Calculated properties

| Crystal | Symmetry | System | Method | Result |
|---|---|---|---|---|
| triclinic C₄H₅N₃O₅ | P1̄, no. 2 | at 3 GPa | r2SCAN meta-GGA | computed smallest valence-to-conduction band gap at the same k-point 2.713 eV |
| orthorhombic Rb₂MgIBr₃ | Immm, no. 71 | at 6 GPa | optB86b-vdW | computed band-gap energy 3.72 eV |
| Pt5Cu7 | Cm | -1.5% biaxial strain in the (001) plane | r2SCAN meta-GGA | distance from platinum to the furthest atom in its first coordination sphere 2.803 Å; ε⊥ (normal to the (001) plane) 2.173 % |
| tetragonal Sc₄RuCo | I422, no. 97 | - | r2SCAN meta-GGA | density of states within about 0.2 eV of the Fermi energy 0.925 states/eV per atom |